Simulation summary

Q: What does r²SCAN give for LaNi2Mg (R-3m)?
A: The ρ × λ parallel to the c axis is 23.79 10⁻¹⁶ Ω m².

Q: What does r²SCAN give for HfPdIn (P63/mmc, hexagonal)?
A: The ρ × λ parallel to the c axis is 5.368 10⁻¹⁶ Ω m².

Task: estimate the GGA-PBEsol result for Ti2Cu2C (R-3m, rhombohedral) (using the Ti2Au2C cell parameters).
Answer: ρ × λ parallel to the c axis 20.07 10⁻¹⁶ Ω m²

Q: What does r²SCAN give for Sr2RhAl (R3m)?
A: The ρ × λ parallel to the c axis is 24.66 10⁻¹⁶ Ω m².

Q: What does GGA-PBEsol give for PtB (I4/mmm, tetragonal)?
A: The ρ × λ parallel to the c axis is 55.05 10⁻¹⁶ Ω m².

Task: estimate the GGA-PBEsol result for Hf2ZnGa (P4/mmm, tetragonal) (remark: doubtful: two programs disagree under PBEsol).
Answer: ρ × λ parallel to the c axis 27.89 10⁻¹⁶ Ω m²

Q: What does r²SCAN give for SrLaAg2As2 (P-3m1, trigonal)?
A: The ρ × λ parallel to the c axis is 97.18 10⁻¹⁶ Ω m².

Q: What does GGA-PBEsol give for BaIrGe3 (I4mm)?
A: The ρ × λ parallel to the c axis is 15.32 10⁻¹⁶ Ω m².

Q: What does GGA-PBEsol give for BaIr2Si2 (I4/mmm, tetragonal) (using the BaCo2Si2 cell parameters)?
A: The ρ × λ parallel to the c axis is 16.26 10⁻¹⁶ Ω m².

Task: estimate the r²SCAN result for ScGeS (P4/nmm, tetragonal).
Answer: ρ × λ parallel to the c axis 113.1 10⁻¹⁶ Ω m²

Q: What does r²SCAN give for Ni2HfGe2 (I4/mmm, tetragonal)?
A: The ρ × λ parallel to the c axis is 7.705 10⁻¹⁶ Ω m².

Q: What does SOGGA give for Zn4Si (I-42m, tetragonal)?
A: The ρ × λ parallel to the c axis is 10.81 10⁻¹⁶ Ω m².